Simulation summary

Ruddlesden-Popper-type Ca₃Ti₂O₇, stress-free, space group Cmc21, the ideal Ruddlesden-Popper cell's axes a ≤ b by DFT (PBEsol) (remark: the same calculation in PBEsol on the r2SCAN+rVV10 structure missed its lab check) -> optical dielectric constant along the a axis 5.47, high-frequency relative permittivity ε∞ in the b direction 5.47, electronic (ion-clamped) permittivity along c 5.23
monoclinic ZrO₂, Fe incorporated on the Zr sublattice (Fe_Zr), charge -1, spin 5/2, about C1 symmetry by PBEsol on HSE06 geometries -> combined contribution of all iron atoms to the net spin magnetisation 4.05 electrons, combined contribution of all oxygen atoms to the net spin magnetisation 0.88 electrons, combined contribution of all zirconium atoms to the net spin magnetisation 0.07 electrons
H on S's site in free-standing monolayer 2H-MoS2 by dielectric-dependent range-separated hybrid r²SCAN -> favoured charge state q for EF in the middle of the gap 0.00 e, most positive stable charge state 1 e, most negative stable charge state -1 e
non-crystalline Si₃N₄ with 4.3 surface NH₂ and 4.3 surface NH per square nanometer, reaction [C4H7O2]* + HfCl4 → Cl* + [C4H7O2]HfCl3 at a full inhibitor layer of butanoic acid (bound by nPrCOOH + NH2* → C4H7O2* + NH3; 4.3 per nm²), 1.16 nm² cell, gas at 10 Pa by transition-state theory on optB88-vdW//r²SCAN+rVV10 (remark: not checked against measurements; a higher saddle may lie on the way; an unconfirmed saddle; its edge-sharing tetrahedra may be unusually reactive; one patch of a glass that a learned potential made; the slab has a lower form; with estimated vibrations) -> decadic logarithm of the rate coefficient in s⁻¹ for reaction out of the adsorbed state at 250 °C -15.0
elementary step CH₃C(C)N* + * → CH₂C(C)N* + H* on Al₃Ta(110) with Al termination by rev-vdW-DF2 (remark: this method missed its lab check) -> activation barrier relative to the adsorbed reactant 1.44 eV
Mo(110), with half a layer of O in threefold hollows (2×1), surface Mo atom (bonded to O and 10 Mo, and to N of the adsorbate; 1.0 Å below the adsorbate-free surface's top heavy atom) beside the adsorbed product of the step SiMe3(NMe2) → SiMe3* + NMe2*, coverage 0.89 per nm² by PBEsol ΔSCF on r²SCAN+rVV10 geometries (remark: its lab check passed, but had no case like this; the product may have lower forms) -> Mo 3d5/2 core-electron binding energy (CEBE) from EF on a scale anchored to one measured line 228.14 eV, Mo 3d5/2 chemical shift referenced to the substrate's own Mo 3d5/2 line 0.24 eV
2H-WSe₂ [P6₃/mmc], interstitial Cr atom (Crᵢ) by HSE06 hybrid DFT (remark: a lower state may be missing; a charge may not be stable; a further charge may be stable; this method missed its lab check) -> highest stable charge state 2 e
bare TiN (100) substrate, N atom (bonded to 2 C and Si, and to Ti of the surface; one of 2 alike) of intact adsorbed SiH(NMe2)3, coverage 0.86 per nm² by RPBE ΔSCF on r²SCAN+rVV10 geometries (remark: its lab check passed, but had no case like this; the hole is probably overscreened in this small cell) -> N 1s core-electron binding energy (CEBE) from EF on a scale anchored to one measured line 399.48 eV, N 1s chemical shift referenced to the substrate's own N 1s line 2.26 eV